compound & symmetry & functional & formation energy per atom [eV per atom] \\
\hline
In$_{5}$AlP$_{4}$Sb$_{2}$ & Pmm2, No. 25 & PBEsol & -0.15 \\